Calculated properties

an isolated pair of neutral Mn and Hf atoms (lowest electronic state found) was studied in scalar-relativistic r2SCAN, where its highest occupied molecular orbital energy at a separation of 0.7 Å equals -2.34 eV, its highest occupied molecular orbital energy at a separation of 0.8 Å equals -2.79 eV, its highest occupied molecular orbital energy at a separation of 0.9 Å equals -2.93 eV, its highest occupied molecular orbital energy at a separation of 1 Å equals -2.98 eV, its highest occupied molecular orbital energy at a separation of 1.1 Å equals -3.02 eV and its highest occupied molecular orbital energy at a separation of 1.2 Å equals -3.12 eV. Within scalar-relativistic r2SCAN, an isolated pair of neutral Mg and S atoms (lowest electronic state found) is found to have a highest occupied molecular orbital energy at a separation of 0.4 Å of -4.65 eV, a highest occupied molecular orbital energy at a separation of 0.45 Å of -5.98 eV, a highest occupied molecular orbital energy at a separation of 0.5 Å of -5.61 eV, a highest occupied molecular orbital energy at a separation of 0.6 Å of -6.01 eV, a highest occupied molecular orbital energy at a separation of 0.7 Å of -6.07 eV and a highest occupied molecular orbital energy at a separation of 0.8 Å of -5.93 eV. the isolated neutral He–Os diatomic system (putative electronic ground state) was studied in scalar-relativistic r2SCAN, where its highest occupied molecular orbital energy at a separation of 2.4 Å equals -4.78 eV, its highest occupied molecular orbital energy at a separation of 2.6 Å equals -4.85 eV, its highest occupied molecular orbital energy at a separation of 2.8 Å equals -4.90 eV and its highest occupied molecular orbital energy at a separation of 3 Å equals -4.94 eV. an isolated pair of neutral Kr and Pt atoms (lowest electronic state found) was studied in scalar-relativistic r2SCAN, where its highest occupied molecular orbital energy at a separation of 0.8 Å equals -3.73 eV, its highest occupied molecular orbital energy at a separation of 0.9 Å equals -5.25 eV, its highest occupied molecular orbital energy at a separation of 1 Å equals -6.62 eV, its highest occupied molecular orbital energy at a separation of 1.1 Å equals -6.28 eV, its highest occupied molecular orbital energy at a separation of 1.2 Å equals -6.03 eV and its highest occupied molecular orbital energy at a separation of 1.3 Å equals -5.87 eV. the isolated neutral Se–Sb diatomic system (putative electronic ground state) was studied in scalar-relativistic r2SCAN, where its highest occupied molecular orbital energy at a separation of 2.2 Å equals -4.49 eV. Within scalar-relativistic r2SCAN, an isolated pair of neutral Cl and Sc atoms (lowest electronic state found) is found to have a highest occupied molecular orbital energy at a separation of 0.15 Å of -7.17 eV, a highest occupied molecular orbital energy at a separation of 0.2 Å of -5.56 eV, a highest occupied molecular orbital energy at a separation of 0.25 Å of -4.54 eV, a highest occupied molecular orbital energy at a separation of 0.3 Å of -3.64 eV, a highest occupied molecular orbital energy at a separation of 0.35 Å of -2.13 eV and a highest occupied molecular orbital energy at a separation of 0.4 Å of -2.49 eV. Within scalar-relativistic r2SCAN, an isolated pair of neutral C and Zr atoms (lowest electronic state found) is found to have a highest occupied molecular orbital energy at a separation of 1.5 Å of -3.72 eV. the isolated neutral F–Nb diatomic system (putative electronic ground state) was studied in scalar-relativistic r2SCAN, where its highest occupied molecular orbital energy at a separation of 0.2 Å equals -5.22 eV, its highest occupied molecular orbital energy at a separation of 0.25 Å equals -5.42 eV, its highest occupied molecular orbital energy at a separation of 0.3 Å equals -5.62 eV, its highest occupied molecular orbital energy at a separation of 0.35 Å equals -5.55 eV, its highest occupied molecular orbital energy at a separation of 0.4 Å equals -5.24 eV and its highest occupied molecular orbital energy at a separation of 0.45 Å equals -4.94 eV. the isolated neutral Ne–La diatomic system (putative electronic ground state) was studied in scalar-relativistic r2SCAN, where its highest occupied molecular orbital energy at a separation of 1.8 Å equals -3.10 eV, its highest occupied molecular orbital energy at a separation of 2 Å equals -2.69 eV, its highest occupied molecular orbital energy at a separation of 2.2 Å equals -2.87 eV, its highest occupied molecular orbital energy at a separation of 2.4 Å equals -3.01 eV, its highest occupied molecular orbital energy at a separation of 2.6 Å equals -3.12 eV and its highest occupied molecular orbital energy at a separation of 2.8 Å equals -2.79 eV. the isolated neutral Os–Au diatomic system (putative electronic ground state) was studied in scalar-relativistic r2SCAN, where its highest occupied molecular orbital energy at a separation of 1 Å equals -5.32 eV, its highest occupied molecular orbital energy at a separation of 1.1 Å equals -5.34 eV, its highest occupied molecular orbital energy at a separation of 1.2 Å equals -4.98 eV, its highest occupied molecular orbital energy at a separation of 1.3 Å equals -4.60 eV, its highest occupied molecular orbital energy at a separation of 1.4 Å equals -4.36 eV and its highest occupied molecular orbital energy at a separation of 1.5 Å equals -4.23 eV. the isolated neutral He–Cr diatomic system (putative electronic ground state) was studied in scalar-relativistic r2SCAN, where its highest occupied molecular orbital energy at a separation of 0.25 Å equals -3.36 eV, its highest occupied molecular orbital energy at a separation of 0.3 Å equals -3.22 eV, its highest occupied molecular orbital energy at a separation of 0.35 Å equals -3.11 eV, its highest occupied molecular orbital energy at a separation of 0.4 Å equals -2.98 eV, its highest occupied molecular orbital energy at a separation of 0.45 Å equals -5.07 eV and its highest occupied molecular orbital energy at a separation of 0.5 Å equals -5.18 eV. the isolated neutral Na–Rh diatomic system (putative electronic ground state) was studied in scalar-relativistic r2SCAN, where its highest occupied molecular orbital energy at a separation of 1.1 Å equals -4.63 eV, its highest occupied molecular orbital energy at a separation of 1.2 Å equals -4.67 eV, its highest occupied molecular orbital energy at a separation of 1.3 Å equals -4.28 eV, its highest occupied molecular orbital energy at a separation of 1.4 Å equals -3.89 eV, its highest occupied molecular orbital energy at a separation of 1.5 Å equals -3.56 eV and its highest occupied molecular orbital energy at a separation of 1.6 Å equals -3.21 eV. an isolated pair of neutral Zn and As atoms (lowest electronic state found) was studied in scalar-relativistic r2SCAN, where its highest occupied molecular orbital energy at a separation of 1.2 Å equals -6.15 eV, its highest occupied molecular orbital energy at a separation of 1.3 Å equals -5.89 eV, its highest occupied molecular orbital energy at a separation of 1.4 Å equals -5.68 eV, its highest occupied molecular orbital energy at a separation of 1.5 Å equals -5.48 eV, its highest occupied molecular orbital energy at a separation of 1.6 Å equals -5.31 eV and its highest occupied molecular orbital energy at a separation of 1.8 Å equals -5.00 eV. Within scalar-relativistic r2SCAN, the isolated neutral Ni–Lu diatomic system (putative electronic ground state) is found to have a highest occupied molecular orbital energy at a separation of 1.3 Å of -3.05 eV, a highest occupied molecular orbital energy at a separation of 1.4 Å of -3.28 eV, a highest occupied molecular orbital energy at a separation of 1.5 Å of -3.31 eV, a highest occupied molecular orbital energy at a separation of 1.6 Å of -3.35 eV, a highest occupied molecular orbital energy at a separation of 1.8 Å of -3.43 eV and a highest occupied molecular orbital energy at a separation of 2 Å of -3.55 eV. the isolated neutral B–Tl diatomic system (putative electronic ground state) was studied in scalar-relativistic r2SCAN, where its highest occupied molecular orbital energy at a separation of 1.1 Å equals -5.89 eV, its highest occupied molecular orbital energy at a separation of 1.2 Å equals -5.90 eV, its highest occupied molecular orbital energy at a separation of 1.3 Å equals -5.86 eV, its highest occupied molecular orbital energy at a separation of 1.4 Å equals -5.78 eV, its highest occupied molecular orbital energy at a separation of 1.5 Å equals -5.67 eV and its highest occupied molecular orbital energy at a separation of 1.6 Å equals -5.53 eV. Within scalar-relativistic r2SCAN, the isolated neutral N–Te diatomic system (putative electronic ground state) is found to have a highest occupied molecular orbital energy at a separation of 0.45 Å of -3.56 eV, a highest occupied molecular orbital energy at a separation of 0.5 Å of -3.31 eV, a highest occupied molecular orbital energy at a separation of 0.6 Å of -2.82 eV, a highest occupied molecular orbital energy at a separation of 0.7 Å of -2.37 eV, a highest occupied molecular orbital energy at a separation of 0.8 Å of -2.81 eV and a highest occupied molecular orbital energy at a separation of 0.9 Å of -3.73 eV. the isolated neutral H–Y diatomic system (putative electronic ground state) was studied in scalar-relativistic r2SCAN, where its highest occupied molecular orbital energy at a separation of 1.2 Å equals -3.80 eV, its highest occupied molecular orbital energy at a separation of 1.3 Å equals -3.78 eV, its highest occupied molecular orbital energy at a separation of 1.4 Å equals -3.78 eV and its highest occupied molecular orbital energy at a separation of 1.5 Å equals -3.80 eV. Within scalar-relativistic r2SCAN, an isolated pair of neutral N and Pd atoms (lowest electronic state found) is found to have a highest occupied molecular orbital energy at a separation of 1.6 Å of -5.62 eV. Within scalar-relativistic r2SCAN, an isolated pair of neutral Ni and Sn atoms (lowest electronic state found) is found to have a highest occupied molecular orbital energy at a separation of 2.2 Å of -4.43 eV. the isolated neutral Mn–Ag diatomic system (putative electronic ground state) was studied in scalar-relativistic r2SCAN, where its highest occupied molecular orbital energy at a separation of 0.25 Å equals -1.52 eV, its highest occupied molecular orbital energy at a separation of 0.3 Å equals -4.60 eV, its highest occupied molecular orbital energy at a separation of 0.35 Å equals -4.36 eV, its highest occupied molecular orbital energy at a separation of 0.4 Å equals -4.89 eV, its highest occupied molecular orbital energy at a separation of 0.45 Å equals -4.76 eV and its highest occupied molecular orbital energy at a separation of 0.5 Å equals -4.32 eV. Within scalar-relativistic r2SCAN, the isolated neutral Na–Cs diatomic system (putative electronic ground state) is found to have a highest occupied molecular orbital energy at a separation of 3.25 Å of -2.64 eV. the isolated neutral C–Ba diatomic system (putative electronic ground state) was studied in scalar-relativistic r2SCAN, where its highest occupied molecular orbital energy at a separation of 0.45 Å equals -3.30 eV, its highest occupied molecular orbital energy at a separation of 0.5 Å equals -3.14 eV, its highest occupied molecular orbital energy at a separation of 0.6 Å equals -2.92 eV, its highest occupied molecular orbital energy at a separation of 0.7 Å equals -2.56 eV, its highest occupied molecular orbital energy at a separation of 0.8 Å equals -3.61 eV and its highest occupied molecular orbital energy at a separation of 0.9 Å equals -4.63 eV. Within scalar-relativistic r2SCAN, an isolated pair of neutral F and Ti atoms (lowest electronic state found) is found to have a highest occupied molecular orbital energy at a separation of 0.9 Å of -2.43 eV, a highest occupied molecular orbital energy at a separation of 1 Å of -2.13 eV, a highest occupied molecular orbital energy at a separation of 1.1 Å of -3.62 eV, a highest occupied molecular orbital energy at a separation of 1.2 Å of -3.74 eV, a highest occupied molecular orbital energy at a separation of 1.3 Å of -3.87 eV and a highest occupied molecular orbital energy at a separation of 1.4 Å of -2.54 eV. the isolated neutral He–Li diatomic system (putative electronic ground state) was studied in scalar-relativistic r2SCAN, where its highest occupied molecular orbital energy at a separation of 1.2 Å equals -2.78 eV, its highest occupied molecular orbital energy at a separation of 1.3 Å equals -2.77 eV, its highest occupied molecular orbital energy at a separation of 1.4 Å equals -2.77 eV, its highest occupied molecular orbital energy at a separation of 1.5 Å equals -2.78 eV, its highest occupied molecular orbital energy at a separation of 1.6 Å equals -2.80 eV and its highest occupied molecular orbital energy at a separation of 1.8 Å equals -2.85 eV. Within scalar-relativistic r2SCAN, an isolated pair of neutral He and Ge atoms (lowest electronic state found) is found to have a highest occupied molecular orbital energy at a separation of 0.07 Å of -6.36 eV, a highest occupied molecular orbital energy at a separation of 0.1 Å of -6.29 eV, a highest occupied molecular orbital energy at a separation of 0.125 Å of -6.33 eV, a highest occupied molecular orbital energy at a separation of 0.15 Å of -6.42 eV, a highest occupied molecular orbital energy at a separation of 0.2 Å of -6.57 eV and a highest occupied molecular orbital energy at a separation of 0.25 Å of -6.63 eV. Within scalar-relativistic r2SCAN, the isolated neutral Lu–Bi diatomic system (putative electronic ground state) is found to have a highest occupied molecular orbital energy at a separation of 1 Å of -4.42 eV, a highest occupied molecular orbital energy at a separation of 1.1 Å of -3.90 eV, a highest occupied molecular orbital energy at a separation of 1.2 Å of -4.66 eV, a highest occupied molecular orbital energy at a separation of 1.3 Å of -4.59 eV, a highest occupied molecular orbital energy at a separation of 1.4 Å of -3.99 eV and a highest occupied molecular orbital energy at a separation of 1.5 Å of -4.54 eV. the isolated neutral Xe–Bi diatomic system (putative electronic ground state) was studied in scalar-relativistic r2SCAN, where its highest occupied molecular orbital energy at a separation of 4 Å equals -5.39 eV. Within scalar-relativistic r2SCAN, the isolated neutral Nb–Bi diatomic system (putative electronic ground state) is found to have a highest occupied molecular orbital energy at a separation of 1.5 Å of -3.45 eV, a highest occupied molecular orbital energy at a separation of 1.6 Å of -3.91 eV, a highest occupied molecular orbital energy at a separation of 1.8 Å of -4.15 eV, a highest occupied molecular orbital energy at a separation of 2 Å of -4.42 eV, a highest occupied molecular orbital energy at a separation of 2.2 Å of -4.80 eV and a highest occupied molecular orbital energy at a separation of 2.4 Å of -4.88 eV. Within scalar-relativistic r2SCAN, an isolated pair of neutral Zn and Pd atoms (lowest electronic state found) is found to have a highest occupied molecular orbital energy at a separation of 1.3 Å of -3.94 eV, a highest occupied molecular orbital energy at a separation of 1.4 Å of -4.21 eV, a highest occupied molecular orbital energy at a separation of 1.5 Å of -4.54 eV, a highest occupied molecular orbital energy at a separation of 1.6 Å of -4.77 eV, a highest occupied molecular orbital energy at a separation of 1.8 Å of -4.93 eV and a highest occupied molecular orbital energy at a separation of 2 Å of -4.87 eV. Within scalar-relativistic r2SCAN, an isolated pair of neutral K and Ga atoms (lowest electronic state found) is found to have a highest occupied molecular orbital energy at a separation of 1.1 Å of -3.33 eV, a highest occupied molecular orbital energy at a separation of 1.2 Å of -3.30 eV, a highest occupied molecular orbital energy at a separation of 1.3 Å of -3.26 eV, a highest occupied molecular orbital energy at a separation of 1.4 Å of -3.21 eV, a highest occupied molecular orbital energy at a separation of 1.5 Å of -3.15 eV and a highest occupied molecular orbital energy at a separation of 1.6 Å of -3.09 eV. the isolated neutral H–Cd diatomic system (putative electronic ground state) was studied in scalar-relativistic r2SCAN, where its highest occupied molecular orbital energy at a separation of 0.05 Å equals -3.11 eV, its highest occupied molecular orbital energy at a separation of 0.07 Å equals -3.11 eV, its highest occupied molecular orbital energy at a separation of 0.1 Å equals -3.12 eV, its highest occupied molecular orbital energy at a separation of 0.125 Å equals -3.13 eV, its highest occupied molecular orbital energy at a separation of 0.15 Å equals -3.14 eV and its highest occupied molecular orbital energy at a separation of 0.2 Å equals -3.14 eV. Within scalar-relativistic r2SCAN, the isolated neutral B–Fe diatomic system (putative electronic ground state) is found to have a highest occupied molecular orbital energy at a separation of 0.35 Å of -3.00 eV, a highest occupied molecular orbital energy at a separation of 0.4 Å of -2.98 eV, a highest occupied molecular orbital energy at a separation of 0.45 Å of -2.99 eV, a highest occupied molecular orbital energy at a separation of 0.5 Å of -3.02 eV, a highest occupied molecular orbital energy at a separation of 0.6 Å of -3.13 eV and a highest occupied molecular orbital energy at a separation of 0.7 Å of -3.35 eV.